Calculated properties

[r²SCAN+rVV10] ordered Cs0.6Na0.4Cl in Immm, no. 71: avg. Bader vol. (Cs) = 35.6 Å3, avg. Bader vol. (Na) = 9.7 Å3, avg. Bader vol. (Cl) = 35.9 Å3
[r²SCAN+rVV10] K3Tm3NpS8 in R-3m: m* of holes parallel to the (001) plane = 6.4 m₀
[r²SCAN+rVV10] C16H13FN2O2 in P-1: hole effective mass at 9° from the a axis = 3.0 m₀, hole effective mass at 6° from the b axis = 7.1 m₀
[r2SCAN] Zr2Ir3Ge in R-3m, no. 166: electron occupation of the 4p subshell per germanium atom = 2.9, occupied Ge 4p band center relative to the Fermi level = -4.83 eV